Computed values

## B2Co2Hf [No. 139], point defect C_B, site fraction 1/10
r²SCAN+SOC results
density of states within about 0.4 eV of the Fermi energy: 0.385 states/eV per atom